Calculated properties

At the r2SCAN+rVV10 level, an inhibitor layer of trimethoxy(phenyl)silane (bound by SiPh(OMe)3 + H* → SiC8H11O2* + CH4O) on a-Al2O3 (7.2 OH/nm²) (1.11 nm² supercell, coverage of 0.9 molecules/nm²) (remark: one patch of a glass that a learned potential made; sensitive to the site; the slab has a lower form) shows a vdW surface coverage fraction of 0.51, a largest pinhole diameter of 5.1 Å and an average height of each molecule's highest atom above the surface of 3.7 Å.
At the r2SCAN+rVV10 level, a full inhibitor layer of butanoic acid (bound by nPrCOOH + OH* → C4H7O2* + H2O) on amorphous SiO2 with a methylated surface, used as a model of SiOCH, having 2.8 Si-CH3 and 1.4 OH per square nanometer (1.45 nm² supercell, coverage of 0.7 molecules/nm²) (remark: another form might fill its gaps; one patch of a glass that a learned potential made; the slab may have a lower form) shows a vdW surface coverage fraction of 0.20, a largest pinhole diameter of 10.1 Å and an average height of each molecule's highest atom above the surface of 2.2 Å.
At the r2SCAN+rVV10 level, an inhibitor layer of butanoic acid (bound by nPrCOOH → C4H7O* + O* + ½ H2) on bare (110) face of molybdenum (1.54 nm² supercell, coverage of 0.7 molecules/nm²) (remark: the first product reacted further) shows a vdW surface coverage fraction of 0.20, a largest pinhole diameter of 9.5 Å and an average height of each molecule's highest atom above the surface of 5.7 Å.
At the r2SCAN+rVV10 level, an inhibitor layer of 1-hexyne (bound by BuCCH → C6H9* + ½ H2) on bare (111) face of copper (1.48 nm² supercell, coverage of 0.7 molecules/nm²) shows a vdW surface coverage fraction of 0.23, a largest pinhole diameter of 8.6 Å and an average height of each molecule's highest atom above the surface of 4.4 Å.